| formula | case | method | bond length H-N (at the defect) [Å] | distance H···N (to the nearest acceptor that the defect's H faces) [Å] |
|---|---|---|---|---|
| GaN | pair made of the gallium vacancy and the hydrogen interstitial, charge -1, C1 but nearly Cs symmetry | HSE06 at r2SCAN's lattice | 1.028 | 2.53 |